Simulation summary

Ti$_{5}$SbP$_{2}$ (I4/mcm, no. 140) was studied in WC, where its density of electronic states g(E) within roughly 0.4 eV on either side of the Fermi level equals 0.683 states/eV per atom.

the (100) NdCoSb$_{2}$ surface (P4/nmm, no. 129) (film 4.3 angstroms in thickness) was studied in GGA-PBEsol, where its surface energy σ equals 0.85 J/m².

the (010) Rb$_{2}$Se$_{5}$ surface (C2/m, no. 12) (film 12.7 angstroms in thickness) was studied in MGGAC, where its electron affinity (EA) equals 3.13 eV.

Within r²SCAN, the (001) Y$_{4}$CoPd surface (C2/c, no. 15) (film 10.2 angstroms in thickness) is found to have a surface energy σ of 1.10 J/m².

Within r²SCAN+D3(BJ), CdIn2SnAsP3 (Cm) (remark: doubtful: it includes the strain energy of another functional's geometry) is found to have an enthalpy of mixing ΔH$_{mix}$ from the I$\bar{4}$2m end members CdIn$_{2}$SnAs$_{4}$ and CdIn$_{2}$SnP$_{4}$ of 2.446 meV atom⁻¹.

the (110) TaW$_{2}$Mo$_{8}$ surface (C2/m, no. 12) (film 12.4 angstroms in thickness) was studied in r²SCAN+SOC, where its electron work function equals 4.02 eV.

Ta$_{2}$Re$_{2}$W$_{3}$ (Cm, no. 8) was studied in r²SCAN, where its density of electronic states g(E) within roughly 0.4 eV on either side of the Fermi level equals 0.468 states/eV per atom and its enthalpy of mixing ΔH$_{mix}$ from the C2/m end members Ta$_{2}$W$_{5}$ and Ta$_{2}$Re$_{5}$ equals -56.21 meV atom⁻¹.

Within r²SCAN+D3(BJ), the (100) surface of CaMgCu (P4/nmm) (16.9 Å film) is found to have an electron work function of 3.12 eV.

A Zr$_{\mathrm{Hf}}$ center in Hf$_{2}$AsP (R$\bar{3}$m, no. 166) (substitution level 1/32) was studied in HSE, where its density of electronic states g(E) within roughly 0.4 eV on either side of the Fermi level equals 0.335 states/eV per atom.

Within HSE12s, YScRhPt (P4mm, no. 99) is found to have a calculated band gap of 0.00 eV.

Within optB86b-vdW, Si substituting for Al (10-fold site) in NiAl5 (I4/mcm) (1 in 40) (remark: doubtful: it includes the strain energy of another functional's geometry) is found to have a substitutional energy of 0.42 eV.

Within r²SCAN+D3(BJ), a neutral In$_{\mathrm{La}}$ center in CaLa$_{2}$InO (P4/mmm, no. 123) (30-site supercell) is found to have a density of electronic states g(E) within roughly 0.4 eV on either side of the Fermi level of 0.542 states/eV per atom.

Within r²SCAN, a Lu$_{\mathrm{V}}$ center in Cu3Au-type VPt$_{3}$ (substitution level 1/8) is found to have a substitutional energy of -2.08 eV.

Within r²SCAN, a neutral Ba$_{\mathrm{In}}$ center in Ba$_{2}$OsInO$_{6}$ (Fm$\bar{3}$m, no. 225) (40-site supercell) (remark: not the ground state) is found to have an average nearest-neighbor outward relaxation at the defect site of 0.170 angstrom and a maximum host-atom displacement of 0.503 angstrom.

Within r²SCAN+rVV10, Al substituting for Mn in Ba2MnS3 (Pnma) (25% Al) (remark: not the ground state; doubtful: the moment doesn't fit the electron count, so bands are partly filled on this k-mesh) is found to have a net magnetic moment of the simulation cell (spin only) of 14.4 μB and a largest atomic spin magnetic moment of 4.277 μB.

Within r²SCAN+D3(BJ)-ATM, As substituting for Se in AgIn5S4Se4 (P-42m) (1 in 8) is found to have a calculated occupied-unoccupied gap of 0.000 eV.